Calculated properties

Sc₃NiGa₃Si₂ in #157, neutral V_{Si} defect, supercell size: 27 atoms
functional: DFT (r2SCAN)
mean outward shift of the defect site's first shell of neighbours: -0.052 Å
largest shift of a host atom: 0.079 Å